First-principles data

HSE06 predicts that the neutral point defect V_Y in AgYSrSTe2 [Cmcm, No. 63] (36-atom cell, μi = μi(pure element)) (remark: doubtful: it includes the strain energy of another functional's geometry) has a formation energy of 6.82 eV. PBEsol gives Al3RhS6 [R-3, No. 148] a volume of 17.2 Å³/atom. r2SCAN predicts that the point defect Hf_Y in Sc2Y [P-3m1, No. 164] (substituted fraction x = 1/9) has a lattice constant a of 3.384 Å, a lattice constant c of 8.202 Å, a mean distance from the doped site to its 12 nearest neighbours of 3.322 Å and a change in volume per atom of -1.588 %. MACE-MPA-0 (machine-learned potential) gives the (110) face of SnCuScS3 [Cmc21, No. 36] (3.6 Å slab) a surface energy of 0.36 J/m2. r2SCAN predicts that ZnRh4Hf5 [P4/mmm, No. 123] has a lattice constant a of 3.311 Å and a lattice constant c of 15.78 Å. HSE06 gives Sn2Mg5SrO [Cm, No. 8] a theoretical band gap of 0.00 eV. MVS predicts that YGe [I41/amd] has a theoretical band gap of 0.00 eV. When YGe (Cmcm) is measured, the band gap is 0 eV (metallic, no gap). LDA predicts that a (001) film of Ag8Zn2Ga (about 12 Å thick (on the ordered crystal's own axes), with Li for the outermost Ag) has a work function of 3.48 eV. HSE06 gives the point defect As_Ge in Ga2Sr3GeSi [C2, No. 5] (substituted fraction x = 1/5) a substitution energy of -0.72 eV. N12 predicts that the point defect Pb_Ga in MAX-phase GaTa2C (substituted fraction x = 1/8) has a density of states within about 0.4 eV of the Fermi level of 0.370 states/eV per atom. HSE06 gives the (001) face of PbTe2 [Pnnm, No. 58] (9.5 Å slab) a theoretical band gap of 1.12 eV. PBEsol gives MnBiSe3 [P21/m, No. 11] a formation energy of -0.33 eV/atom.